Computed values

| Formula | Space group | Theory | Volume [Å³/atom] |
|---|---|---|---|
| Cd2AlNbS6 | R3 | PET-OMat-S (machine-learned potential) | 21.9 |